{"compound": "orthorhombic PInO₃", "space_group": "Pnma, No. 62", "method": "DFT-PBEsol", "CBM effective mass [mₑ]": 1.60}
{"compound": "tetragonal SiH₈", "space_group": "I-4m2, No. 119", "system": "at 0.5 gigapascals", "method": "r2SCAN+D3(BJ)", "remark": "doubtful", "CBM effective mass [mₑ]": 0.75}
{"compound": "rhombohedral ordered Mg₀.₅Zn₀.₅S₀.₇₅Te₀.₂₅", "space_group": "R3m, No. 160", "method": "DFT-PBEsol", "CBM effective mass [mₑ]": 0.17}
{"compound": "triclinic Sn₂H₇N₃O₂", "space_group": "P-1, No. 2", "method": "optB86b-vdW", "CBM effective mass [mₑ]": 1.14}
{"compound": "orthorhombic NbOBr₃ (niobium oxytribromide)", "space_group": "Aem2, No. 39", "method": "r2SCAN+D3(BJ)", "remark": "doubtful", "CBM effective mass [mₑ]": 2.63}
{"compound": "monoclinic ordered Cs₂Zn₀.₅Cd₀.₅SbH", "space_group": "Pm, No. 6", "system": "uniaxially strained by +1% along [001], zero transverse strain", "method": "DFT-PBEsol", "CBM effective mass [mₑ]": 0.39}
{"compound": "Ba4Zn2PNAs2", "space_group": "Pm", "system": "-1.5% biaxial strain in the (001) plane, other dimensions held", "method": "DFT-PBEsol", "CBM effective mass [mₑ]": 0.31}
{"compound": "triclinic C₁₀H₁₀Au₂Cl₂N₂O₂", "space_group": "P-1, No. 2", "method": "HSE06+D3", "remark": "doubtful", "CBM effective mass [mₑ]": 3.27}
{"compound": "trigonal NaLiHfF₆", "space_group": "P312, No. 149", "method": "DFT (LDA)", "remark": "doubtful", "CBM effective mass [mₑ]": 4.07}
{"compound": "Na2LiAsSe4", "space_group": "I-4", "method": "DFT-PBEsol", "CBM effective mass [mₑ]": 1.04}
{"compound": "monoclinic ordered Mg₀.₈Hg₀.₂S₀.₄Te₀.₆", "space_group": "Cm, No. 8", "method": "DFT (r2SCAN)", "CBM effective mass [mₑ]": 0.24}
{"compound": "tetragonal Na₂TlPSe₄", "space_group": "I-42m, No. 121", "system": "in the unit cell of Na₂TlPS₄", "method": "DFT-PBEsol", "CBM effective mass [mₑ]": 0.72}
{"compound": "tetragonal zircon BVO", "system": "under biaxial strain of -1.6% in the (100) plane", "method": "DFT (r2SCAN)", "CBM effective mass [mₑ]": 1.32}
{"compound": "rhombohedral NaCdI₃", "space_group": "R-3, No. 148", "system": "under biaxial strain of +1% in the (0001) plane", "method": "PBEsol+D3(BJ)", "CBM effective mass [mₑ]": 0.26}
{"compound": "rhombohedral ordered Ga₀.₃₇₅Al₀.₆₂₅P₀.₈₇₅As₀.₁₂₅", "space_group": "R3m, No. 160", "method": "DFT-PBEsol", "CBM effective mass [mₑ]": 0.35}
{"compound": "trigonal PbCdS₂", "space_group": "P3m1, No. 156", "system": "in the unit cell of PbCdSe₂", "method": "DFT (r2SCAN)", "CBM effective mass [mₑ]": 0.36}
{"compound": "rhombohedral LiBaPb₃B₃N₆", "space_group": "R-3m, No. 166", "method": "mTASK", "CBM effective mass [mₑ]": 0.40}
{"compound": "monoclinic ordered Cd₀.₅Zn₀.₅Se₀.₇₅Te₀.₂₅", "space_group": "C2, No. 5", "system": "under biaxial strain of -1% in the (001) plane", "method": "DFT-PBEsol", "CBM effective mass [mₑ]": 0.07}
{"compound": "monoclinic C₁₃H₁₀N₄S₅", "space_group": "C2, No. 5", "method": "r2SCAN+D3(BJ)", "remark": "doubtful", "CBM effective mass [mₑ]": 2.95}
{"compound": "triclinic ScPS₄ (scandium thiophosphate)", "space_group": "P-1, No. 2", "system": "ε_biax = -2.25% in the (001) plane, all other strains zero", "method": "rMS-RPBEl", "CBM effective mass [mₑ]": 0.97}
{"compound": "CdS", "space_group": "R3m", "system": "+3% uniaxial strain along [1-100]", "method": "DFT-PBEsol", "CBM effective mass [mₑ]": 0.12, "lab value": "unstrained CdS (wurtzite, zincblende): electron mass = 0.21 m_e (300 K)"}
{"compound": "orthorhombic Si₂GeO₆", "space_group": "C222, No. 21", "method": "SCAN", "CBM effective mass [mₑ]": 0.53}
{"compound": "monoclinic AgSbS₁₆F₆", "space_group": "C2/c, No. 15", "system": "at 1.5 gigapascals", "method": "HSE06+D3(BJ)", "remark": "doubtful", "CBM effective mass [mₑ]": 1.53}
{"compound": "C6H12As2O8", "space_group": "P-1", "method": "r2SCAN+D3(BJ)", "remark": "doubtful", "CBM effective mass [mₑ]": 1.62}
{"compound": "monoclinic ordered InSe₀.₅S₀.₅", "space_group": "P2/m, No. 10", "method": "hybrid DFT (HSE06)", "remark": "doubtful", "CBM effective mass [mₑ]": 0.31}
{"compound": "triclinic SrCa₂In₂As₄", "space_group": "P-1, No. 2", "system": "P-1-type ordering", "method": "DFT-PBEsol", "remark": "doubtful: the gap is so narrow that the bands may be inverted", "CBM effective mass [mₑ]": 0.31}
{"compound": "monoclinic C₄H₄N₈", "space_group": "P2₁/c, No. 14", "system": "at 0.5 gigapascals", "method": "r2SCAN+D3(BJ)", "CBM effective mass [mₑ]": 1.56}
{"compound": "monoclinic ordered PbSe₀.₆Te₀.₄", "space_group": "C2/m, No. 12", "system": "at 1.5 gigapascals", "method": "DFT-PBEsol", "remark": "doubtful: the gap is so narrow that the bands may be inverted", "CBM effective mass [mₑ]": 0.11}
{"compound": "C24H16", "space_group": "P21", "method": "HISS", "CBM effective mass [mₑ]": 3.18}
{"compound": "hexagonal ordered In₀.₂₅Al₀.₇₅S", "space_group": "P6₃mc, No. 186", "method": "r2SCAN+D3(BJ)", "CBM effective mass [mₑ]": 0.59}
{"compound": "rhombohedral MgB₂GeO₆", "space_group": "R-3, No. 148", "system": "under +4.5% shear between [1-100] and [0001]", "method": "hybrid DFT (HSE06)", "CBM effective mass [mₑ]": 1.02}
{"compound": "trigonal Li₂AgF₃", "space_group": "P-3m1, No. 164", "system": "at 6 gigapascals", "method": "DFT (r2SCAN)", "CBM effective mass [mₑ]": 1.23}